Simulation summary

When diffusion of the Si self-interstitial along the Σ9 (221)[1-10] symmetric tilt grain boundary in fluorite CoSi2 is calculated with r2SCAN meta-GGA (remark: not checked against measurements; the defect's lowest form includes an antisite, and might come apart), the segregation energy from the same defect in bulk CoSi2 (negative if bound) is -0.42 eV.
When diffusion of the Si vacancy along the coincidence interface of Si-terminated CoSi2(111) with Ru(0001) (domain matching at 7:13 surface unit cells, 5.2° twist, Ru carrying strains of 2% and 2%) is calculated with r2SCAN meta-GGA (remark: this method missed its lab check; an idealized interface), the segregation energy from the same defect in bulk CoSi2 (negative if bound) is -0.61 eV.